Computed values

[hybrid DFT (HSE06)] CoNi(10-11) slab in P-3m1, trigonal, 8.2-Å-thick slab (remark: doubtful: the cells may be in different spin or electronic states, so their differences needn't come from the stated change): work function = 4.11 eV
[DFT (r2SCAN)] Pt4Ag, slab cut parallel to the (101) plane, ~10 Å slab cut parallel to {531} of the cubic parent structure, with Pd occupying the outermost Pt sites: work function = 4.74 eV
[GAM] BaRh2GeP, slab cut parallel to the (100) plane, ~8 Å thick: work function = 3.67 eV
[DFT (r2SCAN)] YNi4ZnSn2(11-20) slab in R-3m, rhombohedral, 10.5-Å-thick slab: work function = 4.38 eV
[DFT (r2SCAN)] Mg3Au2Zn4(010) slab in C2/m, monoclinic, 4.3-Å-thick slab: work function = 3.97 eV
[hybrid DFT (HSE06)] SrRhAs(11-20) slab in P6_3/mmc, hexagonal, 8.3-Å-thick slab: work function = 3.42 eV
[BEEF-vdW] Ti2Sn(001) slab in Cmcm, orthorhombic, 6.6-Å-thick slab: work function = 4.28 eV
[DFT-PBEsol] TiZnGa, slab cut parallel to the (11-20) plane, ~8 Å thick, outermost Ga replaced by In: work function = 4.57 eV
[DFT (r2SCAN)] BaRhTeO6, slab cut parallel to the (11-20) plane, roughly 8 angstroms thick, using the ordered phase's crystallographic axes: work function = 5.26 eV
[HISS] NiCu3 in I4/mmm, (100) surface, 5.3 Å film: work function = 4.44 eV
[PBEsol+D3] SrAuP in P-6m2, (11-20) surface, 10.6 Å film: work function = 3.50 eV
[DFT-PBEsol] Ti3MnPd4(110) slab in P4/mmm, tetragonal, 8.7-Å-thick slab: work function = 4.50 eV
[hybrid DFT (HSE06)] Ti2Ru(010) slab in Cmcm, orthorhombic, 19.8-Å-thick slab: work function = 4.30 eV
[DFT-PBEsol] Mg2NiAg(110) slab in Fm-3m, cubic, 4.5-Å-thick slab: work function = 3.62 eV
[DFT-PBEsol] La2YRhPd2Sn3, slab cut parallel to the (010) plane, approximately 13 Å in thickness, {10-10}-oriented with respect to the parent hexagonal axes: work function = 2.78 eV
[DFT (r2SCAN)] NbRh(101) slab in P4/mmm, tetragonal, 6.8-Å-thick slab: work function = 4.60 eV